Computed values

WO3 (space group Pm-3m), +1% uniaxial strain along [001]
functional: GW (G0W0@LDA)
theoretical smallest valence-to-conduction band gap at the same k-point: 2.301 eV
experiment: unstrained WO3 (P21/c): smallest direct gap = 3.5 eV (direct optical gap, photoelectrochemical)

CaPbNb<sub>2</sub>O<sub>6</sub> (space group P4/mmm)
functional: GGA-PBEsol
mean density of states in a window of roughly ±0.2 eV centred on E<sub>F</sub>: 0.327 states/eV per atom